1. clean Ir(111), band of the antisymmetric Ir-O stretch of O bonded to three Ir (2 modes per cell) at the reacting site after the step RuO4 → RuO3* + O*, 1.0 nm² supercell: r²SCAN+rVV10 (remark: not checked against measurements; the product may have lower forms) infrared intensity (per cell, field normal to the surface) 0.0 km/mol
2. Q³ α-cristobalite SiO₂(101) surface (4.9 SiOH nm⁻²), band of the N-C stretch of CH3 bonded to N (mixed with the torsion of OH bonded to Si; C-C stretch of CH3 bonded to C; the lower in wavenumber of 2 such; one mode per cell) at the reacting site after the step O-H* + Hf(NEtMe)4 → O-Hf(NEtMe)3* + HNEtMe, 1.6 nm² supercell: r²SCAN+rVV10 (remark: not checked against measurements; the product may have lower forms) infrared intensity (per cell, field normal to the surface) 3.7 km/mol
3. clean Mo(110), band of the In-C stretch of CH3 bonded to In (one mode per cell) at the reacting site after the step InMe3 → InMe2* + Me*, 1.1 nm² supercell: r²SCAN+rVV10 (remark: not checked against measurements; the product may have lower forms) infrared intensity (per cell, field normal to the surface) 9.9 km/mol
4. β-phase Si₃N₄ (0001) surface with areal densities of 6.0 NH₂/nm² and 6.0 NH/nm², band of the antisymmetric Si-N stretch of NH bonded to two Si (mixed with the bend of NH bonded to two Si; 9 modes per cell), 1.5 nm² supercell: r²SCAN+rVV10 (remark: not checked against measurements) infrared intensity (per cell, field normal to the surface) 35 km/mol